| Formula | Space group | Case | Theory | Remark | Result |
|---|---|---|---|---|---|
| SiH3SiH2_ads on molybdenum (111) | - | - | rev-vdW-DF2 | some starts fell apart, so it may be short-lived | net Bader charge on the adsorbate -0.68 e; work function change on adsorption (one adsorbate per 1.2 nm²) 0.00 eV; highest harmonic wavenumber of the adsorbate 2144 cm-1 |
| MeOH adsorbed on amorphous SiO2 with 2.1 OSiMe3 and 2.1 OH per nm² | - | molecularly adsorbed at 0.69 per nm² | HSE06-D3//r2SCAN+rVV10 | not checked against measurements; distant slab atoms move, so it may depend on the cell's size; one small patch, and a learned potential made the glass; the surface is metastable, as it has a lower form | adsorption energy (negative if bound) -0.70 eV |
| NH adsorbed on the Al/Ni termination of NiAl(110) | - | - | r2SCAN+rVV10//rev-vdW-DF2 | the same calculation in rev-vdW-DF2 missed its lab check | formation energy (against NH3(g) and H2(g)) -0.35 eV |
| amorphous Ga-Zn oxide (Ga:Zn = 5:1) | - | Ga atom (bonded to 4 O; 2.60 Å from the defect) at interstitial H (charge +1; as a hydroxyl; nearest metals Ga at 2.4 Å, Ga at 2.6 Å, Ga at 2.6 Å, Ga at 2.8 Å and Ga at 3.4 Å) | LAK on r2SCAN geometries | such values missed their lab check; a learned potential made the glass; includes a lasting rearrangement of the glass | quadrupole coupling C_Q of ⁷¹Ga 14.6 MHz |
| NH2/NH-terminated amorphous Si3N4 (4.3 NH2/nm², 4.3 NH/nm²) | - | reaction APTES → C9H22NO3Si* + H* (by N-H scission, opening one of the surface's Si-N bonds; APTES = (3-aminopropyl)triethoxysilane), slab cell with a surface area of 1.16 nm² | r2SCAN+rVV10 | this method missed its lab check on barriers; crowded by its periodic images; its edge-sharing tetrahedra may be unusually reactive; one patch of a glass that a learned potential made; the slab has a lower form | activation barrier (from the adsorbed state) 1.42 eV; transition-state energy (relative to the separated reactants) 0.05 eV |
| reaction Al(CH3)2(Cp)* → Al(CH3)(Cp)* + CH3* on Al-terminated θ-CuAl2(001) | - | - | rev-vdW-DF2 | this method puts whole depositions too far uphill; a bond is so stretched that an adsorbate may be little more than its pieces | reaction energy (each species adsorbed separately) -0.23 eV |
| a-InZnO (In:Zn = 1:3) | - | O atom (bonded to 1 In and 3 Zn; 2.15 Å from the defect) at an O vacancy (charge +2; the missing O was bonded to 1 In and 3 Zn; nearest metals In at 2.1 Å, Zn at 2.3 Å, Zn at 2.7 Å, Zn at 3.1 Å and Zn at 3.2 Å) | LAK on r2SCAN geometries | such values missed their lab check; a learned potential made the glass | quadrupole coupling C_Q of ¹⁷O 3.25 MHz |
| gas-phase ion-pair formation e⁻ + c-C4H2F4 → C4H2F3⁺ (SMILES F[C]1C=CC1(F)F) + F⁻ + e⁻ | - | parent molecule: 3,3,4,4-tetrafluorocyclobutene | PBE0-D3(BJ)//ωB97X-D3(BJ) | not checked against measurements | thermochemical threshold energy at 0 K 9.45 eV |
| gas-phase reaction MoEtCl5 → MoCl5 + Et | - | - | PBE0-D3(BJ) | - | Mo-C distance to the leaving ligand in the reactant 2.195 Å; total Wiberg-Mayer bond order to the leaving ligand 0.79; relaxed force constant of the bond that breaks 122 N/m; Bader charge on the leaving ligand in the reactant 0.02 e; electronic dissociation energy to unrelaxed fragments 149 kJ/mol |
| H interstitial in an amorphous Ga-Zn mixed oxide (Ga:Zn = 1:2 by moles of metal) | - | charge +1, hydroxyl O bonded to Zn at 2.03, 2.12 and 2.13 Å, next O at 2.23 Å from H | r2SCAN | a learned potential made the glass; this method's wavenumbers just missed their lab check | harmonic O-H stretch wavenumber 3627 cm-1; O-H bond length 0.972 Å; Bader charge of H 0.58 e |
| an isolated pair of neutral P and Sn atoms | - | lowest electronic state found, positive if the Sn end is positive | scalar-relativistic r2SCAN | - | dipole moment (0.6 Å apart) -0.01 D; dipole moment (0.7 Å apart) 0.90 D; dipole moment (0.8 Å apart) 1.56 D; dipole moment (0.9 Å apart) 1.16 D; dipole moment (1 Å apart) 0.80 D; dipole moment (1.1 Å apart) 0.59 D |
| slab model of the orthorhombic Pca21 Hf0.5Zr0.5O2 (100) surface (free-standing, 6 cation layers) | - | polar along c, Hf and Zr ordered in alternate layers, after adsorption of 1 H2O on each face of the 26 Å² cell | LDA on r2SCAN+rVV10 geometries | not checked against measurements; sensitive to the arrangement of H | vacuum level at the polarization's positive face minus that at its negative face -0.18 eV |
| gaseous RuCpH | - | name: (cyclopentadienyl)hydridoruthenium | r2SCAN-D4//ωB97X-D3(BJ) | not checked against measurements | vertical ionization energy 7.27 eV; adiabatic ionization energy 7.00 eV; vertical electron affinity 0.51 eV |
| Ti5Si3 | P63/mcm | tantalum diffusion by exchange with a vacancy, substitutional on the Ti site, paired with V_Ti | RPBE on r2SCAN geometries | not checked against measurements | solute-vacancy binding energy (positive if they attract) 0.03 eV |
| vacancy of Se in free-standing monolayer PdSe2 (pentagonal) | - | - | dielectric-dependent range-separated hybrid r2SCAN | a charge is only barely stable; such values missed their lab check | transition level above valence band (-1/-2) 2.74 eV; transition level below conduction band (-1/-2) 0.06 eV; transition level relative to the vacuum level (-1/-2) -3.56 eV |
| oxygen-deficient Al-doped rutile TiO2 (2 Ti-site Al and 1 O vacancy in 16 f.u.) | - | lowest-energy configuration found, (101) film under -2% biaxial strain, space group P1, ideal rutile axes, single domain, 0 K, constant strain | r2SCAN+rVV10 with PBEsol's Born charges and ε∞ | this method missed its lab check; the rutile cell can't hold a distortion that may lower it; functionals disagree over twofold along one direction; for one orientation of the dopants; the cell is polar, so this may be a frozen ferroelectric's response; undoped rutile TiO2 comes out much too soft | mean static permittivity 136; static permittivity normal to the film 241; static permittivity along a 74.0; static permittivity along b 68.7; static permittivity along c 266 |
| 4H-SiC | - | nitrogen at the carbon position (N_{C}), 4H phase, 1×10²⁰ cm⁻³ defects on C h sites, charge state +1, without free-carrier scattering, orientationally averaged | HSE06 (partly with r2SCAN force constants) + T-matrix and Boltzmann transport | the same calculation in r2SCAN missed its lab check on dopants that give free carriers; the defect's scattering is probably a little low | lattice thermal conductivity at 300 K (free paths limited by boundaries to 20 nm) 32.3 W/(m K); lattice thermal conductivity at 300 K (free paths limited by boundaries to 100 nm) 94.4 W/(m K); lattice thermal conductivity at 300 K (free paths limited by boundaries to 1000 nm) 240 W/(m K) |
| LaSn2 | Cmmm | r2SCAN-optimized geometry with lattice parameters a < c < b | HSE06 + Boltzmann transport with a constant mean free path | the same calculation in r2SCAN missed its lab check | ordinary weak-field Hall coefficient at 295 K (negative if electron-like) (field along a) 8.40 ×10⁻¹⁰ m³/C; ordinary weak-field Hall coefficient at 295 K (negative if electron-like) (field along b) -5.22 ×10⁻¹⁰ m³/C; ordinary weak-field Hall coefficient at 295 K (negative if electron-like) (field along c) 3.56 ×10⁻¹⁰ m³/C; ordinary weak-field Hall coefficient at 295 K (negative if electron-like) (averaged over directions) 2.25 ×10⁻¹⁰ m³/C |
| model 2 of the amorphous SiO2/amorphous InGaZnO4 heterostructure | - | O atom (bonded to 2 Ga at 1.86 to 1.96 Å and 1 Zn at 1.93 Å; 3.1 Å from the defect's centre; 3.4 Å into the amorphous InGaZnO4 from the interface) at an O vacancy with added 2 F (charge 0; 2.9 Å into the amorphous InGaZnO4 from the interface) in a stack | r2SCAN ΔSCF on HSE06 geometries | atoms' shifts narrowly missed their lab check; one small model of the interface; includes a wider rearrangement of the stack | core-level O 1s binding-energy shift (relative to the same atom without the defect) -0.68 eV |
| gaseous Mo(NH2) | - | name: amidomolybdenum | PBE0-D3(BJ)//ωB97X-D3(BJ) | not checked against measurements | anion vertical detachment energy 0.40 eV |
| gaseous Si5H12 | - | name: neopentasilane | PBE0-D3(BJ)//ωB97X-D3(BJ) | - | vertical ionization energy 9.53 eV; adiabatic ionization energy 8.69 eV |
| one Pb atom on free-standing pristine monolayer 1T-SnS2 | - | - | RPBE on r2SCAN+rVV10 geometries | the same calculation in r2SCAN+rVV10 missed its lab check; may not be converged; the highest hop lies on one face, not in the crossing | energy relative to the free atom (at the transition state for passing through) -0.27 eV |
| carbon-doped oxide (SiCOH) with one CH3 for every three Si (amorphous Si30C10O55H30 model) | - | reaction Si-O + H2O → Si-OH + H-O of one molecule with one Si-O bond, lowest value found among bonds of this type | PBE0-D3(BJ) on r2SCAN+rVV10 geometries | the same calculation in r2SCAN+rVV10 missed its lab check on reaction energies; the glass is a bond-switching model | reaction energy (from the free gas and the empty glass, negative if favourable) -0.72 eV |
| the reaction Mo(N(CH3)2)2(NH)* → Mo(N(CH3)2)(NH)* + N(CH3)2* on Mo/N-terminated β-Mo2N(001) | - | - | RPBE//rev-vdW-DF2 | only an estimate, as no saddle converged | activation barrier from the adsorbed reactant 0.62 eV |
| aqueous cleavage of the B-O bond of [B(OH)3-OSiH3]⁻ (a cluster model of borosilicate glass) by H3PO4 | - | dissociative mechanism, 3 additional explicit waters, etchant concentration 1 mol/L | r2SCAN-D4/SMD//B3LYP-D4 | this method missed its lab check; the change with temperature is unreliable | log10 of the Eyring rate per bond in s⁻¹ (80 °C, 1 mol/L of etchant) 6.9; log10 of the Eyring rate per bond in s⁻¹ (160 °C, 1 mol/L of etchant) 8.0 |
| gas-phase dissociative ionization e⁻ + In(OMe) → In + OCH3⁺ (rearranged) + 2 e⁻ | - | - | CCSD(T)//ωB97X-D3(BJ) | not checked against measurements | thermochemical threshold energy at 0 K 10.61 eV |
| hcp Ru(0001) on both sides of 12.3 S atoms per nm² | - | written bottom/top, parallel close-packed rows | PBEsol + Landauer transport | the same calculation in r2SCAN missed its lab check on sharp joins of pure metals; an idealized interface | specific resistance 0.837 fΩ m²; mean electron reflection probability 58.6 %; Landauer conductance per area 0.6999 ×10¹⁵ S/m² |
| the gas-phase insertion HfCl4 + SiH2 → Hf(SiH2Cl)Cl3 | - | - | ωB97X-D3(BJ) | the bond is only partly broken in the product | Hf-Cl distance (broken bond, in the product) 2.65 Å; Hf-Cl Mayer bond order (broken bond, in the product) 0.43; Hf-Si distance (new bond in the product) 2.65 Å; Hf-Si Mayer bond order (new bond in the product) 0.81; Si-Cl distance (new bond in the product) 2.19 Å; Si-Cl Mayer bond order (new bond in the product) 0.84 |
| aqueous [TiO(C2H4NO2)(OH)3(H2O)]²⁻ | - | octahedral, singlet, ligand bound by 1 amine N; ligand, in any protonation state: glycinate | ωB97M-V/SMD//B3LYP-D4 with 12 explicit outer waters | - | total intrinsic atomic orbital charge on the outer waters -0.83 e |
| a free-standing (-101) film of 3 cation layers cut from monoclinic (P21/c) ZrO2 | - | bare | r2SCAN+rVV10 | not checked against measurements; the film left that phase as it relaxed, and what it became depends on the search | mean bond length of O bound to 2 cations (at the surface) 2.00 Å; mean Bader charge of O bound to 2 cations (at the surface) -1.27 e; mean bond length of O bound to 3 cations (at the surface) 2.12 Å; mean Bader charge of O bound to 3 cations (at the surface) -1.30 e |
| otherwise clean Si(001)-2×1, strained by +3.0% in its plane | - | reaction SiH2Cl* → SiH2* + Cl* (decomposition of an adsorbed fragment; the group's Cl moves to a surface Si atom that is three or more bonds from its site, and its Si atom bonds to a surface Si atom that is two bonds from its site) at the two atoms of one dimer (Si-SiH2Cl and Si-Cl), 2.51 nm² cell | r2SCAN+rVV10 | a bare dimer is flat rather than buckled in some state; on this stretched face a flat dimer may be lower; the path was followed in a higher electronic state | zero-point correction to the reaction energy 0.00 eV |
| SiMe3Cl adsorbed on bare monoclinic HfO2(-111) | - | molecularly adsorbed at 0.76 per nm² | HSE06-D3//r2SCAN+rVV10 | not checked against measurements; at best metastable, as a reacted form is lower in r2SCAN+rVV10 | adsorption energy (negative if bound) -1.00 eV |